First-principles data

H-terminated Ge(111) (one H per top Ge atom) with 2.4 H per nm² replaced by F, 1.25 nm² slab cell | r2SCAN+rVV10 (remark: this method missed its lab check on level shifts) | energy of the highest occupied electronic state in the slab's upper half, with the vacuum level at zero -5.42 eV | lowest unoccupied state in the upper half of the slab, referenced to the vacuum level -4.66 eV